Computed values

## KScPuCl₆ (potassium scandium plutonium chloride) in P-31c, #163
r²SCAN+rVV10 results
mh (∥ ab): 23 m_0